Computed values

formula, system, functional, shortest tantalum-copper distance [Å], Bader charge of the Ta solute [e], normal expansion relative to the clean grain boundary [Å]
Ta solute at the Σ13(510)[001] symmetric tilt grain boundary of fcc Cu, "substitutional at Cu site, 1.02 solute atoms/nm²", r²SCAN, 2.66, 1.26, 0.00